Simulation summary

1. Ba2MoO6Sm (P-1): r2SCAN+U average on-site plus induced spin moment μ_s per Mo 1 μ_B
2. KN5 (Pnma): DFT-r2SCAN m_e* 11.00 m0
3. BaLaCrTiO6 (F-43m): r2SCAN+U electron DOS mass m_de 2.1 m0, conduction-band effective DOS at room temperature 7.7e+19 cm⁻³, energy offset of the next same-spin conduction band 0.34 eV, effective hole mass 3.1 m0, DOS effective mass m*_DOS (holes) 4.1 m0, N_v at room temperature 2.1e+20 cm⁻³
4. Fr2NaCmBr6 (Fm-3m): r2SCAN+rVV10 Cm-site μ_spin magnitude (incl. SO coupling) 6.56 μ_B, total spin magnetic moment with spin-orbit coupling 6.84 μB per formula unit
5. K3Li2CdF9 (P-3m1): DFT-r2SCAN magnetization M 0.13 μ_B/atom
6. CaGe2N4Yb (I-4): DFT-r2SCAN E_form -0.78 eV per atom
7. Ni2Fe3Ti(PO4)6 (R3): r2SCAN+U second-order elastic constant C15 2.2 GPa
8. CrMoPtRu (Pmmm): DFT-r2SCAN (remark: metallic, and in good metals electrons carry most of the heat) K/G 1.79, speed of longitudinal sound waves 5.70 km/s, transverse sound velocity 3.22 km/s, Debye velocity 3.58 km/s, Debye temperature 440 K, lower limit of lattice thermal conductivity 1.1 W/m·K
9. O4PtRu (P2_1/c): DFT-r2SCAN second-order elastic constant C46 -57.4 GPa
10. Al3LaRu2 (Cmcm): DFT-r2SCAN occupation n_3p per Al atom 2.0, aluminum 3p band centre (filled states only, Fermi level at zero) -2.91 eV
11. Ba2CePuO6 (P21/c): DFT-r2SCAN electron DOS mass m_de 39 m0, conduction-band effective DOS at room temperature 6.2e+21 cm⁻³, energy offset of the next same-spin conduction band 0.00 eV, energy offset to the CBM of the other spin channel 0.03 eV, effective hole mass 13 m0, DOS effective mass m*_DOS (holes) 7.3 m0
12. Y2AuGa (P21/m): DFT-r2SCAN second-order elastic constant C11 132 GPa, second-order elastic constant C12 59.1 GPa, second-order elastic constant C13 48.4 GPa, second-order elastic constant C22 128 GPa, second-order elastic constant C23 70.2 GPa, second-order elastic constant C33 106 GPa
13. C10H16Li4N2O10 (P-1): r2SCAN+rVV10 K/G 1.69, speed of longitudinal sound waves 4.62 km/s, transverse sound velocity 2.66 km/s, Debye velocity 2.95 km/s, Debye temperature 434 K, lower limit of lattice thermal conductivity 1.3 W/m·K
14. YCoNi2Ga4 (R-3m): DFT-r2SCAN V_zz(Ni) 0.26 ×10²¹ V/m², Ni-site field-gradient asymmetry parameter 0.52, abs(C_Q) for Ni 1.02 MHz, highest ν_NQR(Ni) 0.533 MHz
15. HNaO4S (P2_1/c): r2SCAN shifted to the HSE06 gap refractive index n for 589 nm light polarised almost normal to the a–b plane 1.51, n (E ∥ b, λ = 589 nm) 1.52, RI at 589 nm (vibration direction 8° from a) 1.53; vs measured: HNaO4S (triclinic, P-1): refractive index = 1.459 (at 589 nm, single value)
16. orthorhombic Ca2Sn: DFT-r2SCAN V/N 31.9 Å³/atom